Calculated properties

* diamond cubic elemental silicon (No. 227), osmium at an interstitial site (Osᵢ), charge state +1, S = 1/2, approximately D2d symmetry: r2SCAN on HSE06 geometries (remark: sensitive to the k-mesh) total spin-up minus spin-down population of the Os atoms 0.40 electrons, total spin-up minus spin-down population of the Si atoms 0.61 electrons